First-principles data

When triclinic Sn₃Ba₄GeO₁₂ [P1] is calculated with DFT-HSE06 (remark: doubtful: the cell and its end members may not have kept one structure), the BaGeO₃–BaSnO₃ mixing energy (P212121 endmembers as reference) is 13.13 meV atom⁻¹.